We ran linear response in r2SCAN on Nd₂Zn₂In₃ (Cmcm) and found that its electron-phonon coupling constant λ (r2SCAN) is 0.34.
When Sm₃Mg₄Ga₄ (Immm) is calculated with r2SCAN, at 300 K with vibrations, the phonon-corrected volume V at 300 K from the r2SCAN meta-GGA is 22.76 Å3/atom.
When BaNi₂Cu₃ (P6/mmm) is calculated with r2SCAN, the incompressibility is 97 GPa.
When SrCaGe (Pnma) is calculated with G0W0 from r2SCAN, with spin-orbit coupling where it matters, at 300 K, the p-type DOS effective mass m_d* at the G₀W₀ level is 1.28 mₑ.
When wolframite-type GaTaO4 (P2/c) (temperature: 300) is calculated with HSE06, the κ_L along c at 300 K (HSE06, phonon BTE) is 11.12 W/mK.
We ran r2SCAN on the (100) facet of BaWN₃ (P2₁/c) (remark: may be polar) and found that its surface energy per unit area is 0.62 J m⁻².
When Hg3BeSe4 (I-42m) is calculated with r2SCAN, the G is 20 GPa and the E is 53 GPa.
When Gd₃MgO (Pm3̄m) is calculated with r2SCAN, at 300 K with vibrations, the phonon-corrected volume V at 300 K from the r2SCAN meta-GGA is 23.70 Å3/atom.
We ran HSE06, with r2SCAN's spin-orbit correction on LaSeI (Pmmn) (wavelength: 193, thickness: 2000, diameter: 50, bias: 3, gap: HSE06, bands: semilocal) and found that its calculated photodiode E_g is 3.42 eV.
When InSb₄Te₇ (P3̄m1) is calculated with r2SCAN+rVV10, the Drude plasma frequency for E ∥ a is 1.66 eV, the Drude plasma frequency for E ∥ b is 1.66 eV, the ω_p,c is 0.87 eV and the free-carrier plasma frequency along the direction where it is highest is 1.66 eV.
We ran a calculation of the electrons' pair interaction (RPA screening on LDA's bands, with Morel-Anderson retardation) on HfNi₄Pd (F4̄3m) and found that its Morel–Anderson pseudopotential for 25 meV phonons is 0.12.
We ran r2SCAN on PtTl₂ (I4/mcm) and found that its magnetic moment per atom is 0.00 μ_B/atom.